cubic Si(111) covered by rhombohedral YI$_3$(0001) by r2SCAN+rVV10 → shortest film–substrate distance 2.72 Å
trigonal SrZn$_2$P$_2$(0001) covered by α-Co$_2$Si(101) by r2SCAN+rVV10 with HSE06 band edges (remark: this method failed a lab check: a barrier's change between two metals on one substrate) → E$_c$ − E$_F$ at the interface 0.435 eV, E$_F$ − E$_v$ at the interface 1.01 eV
P63/mmc MoSe2(0001) on Fm-3m SrTe(100) by r2SCAN+rVV10 with HSE06 band edges → valence band lineup (film measured from the substrate) -0.559 eV, conduction band lineup (film measured from the substrate) -1.35 eV
La8Ge5S [I-4] by DFT-r2SCAN (remark: the magnetic order is undecided) → maximum on-site magnetic moment 0.08 μ_B, magnetisation μ$_{0M}$ 0.05 T, unsigned degree of spin polarisation at E$_F$ 35 %, energy change from FM to the most stable non-FM ordering 2 meV per magnetic atom
Li contact to In$_2$AsP(001) by r2SCAN with HSE06 band edges (remark: this method failed a lab check: a barrier's change between two contacts on one III–V crystal; this method failed a lab check: a barrier's change between two nitrides or other such compounds on Si or Ge) → E$_c$ − E$_F$ at the interface -0.652 eV, E$_F$ − E$_v$ at the interface 1.40 eV
rhombohedral MgTiO$_3$(10$\bar{1}$4) covered by orthorhombic CrB(010) by r2SCAN+rVV10 (remark: this method failed a lab check: work of separation) → work of separation W$_{sep}$ 1.89 J/m²
monoclinic MgV$_2$O$_6$(001)/hexagonal WSe$_2$(0001) heterostructure by r2SCAN+rVV10 with HSE06 band edges → valence band lineup (film measured from the substrate) -2.99 eV, conduction band lineup (film measured from the substrate) -0.426 eV
cubic MgSe$_2$(110) covered by face-centered cubic Rh(110) by r2SCAN+rVV10 with HSE06 band edges (remark: this method failed a lab check: a barrier's change between two metals on one substrate) → E$_c$ − E$_F$ at the interface 1.52 eV, E$_F$ − E$_v$ at the interface 1.15 eV